orthorhombic Na$_{2}$VI$_{3}$F (Immm); HSEsol; largest on-site spin moment: 2.345 Bohr magnetons